Simulation summary

We ran DFT (r2SCAN) on the bound Br–vacancy pair, with the vacancy on the Al site, in RhAl (#221) (Br with 8 Rh and 6 Al neighbors) and found that its Bader charge of Br is -0.36 e and its Bader volume of Br is 15.9 Å³.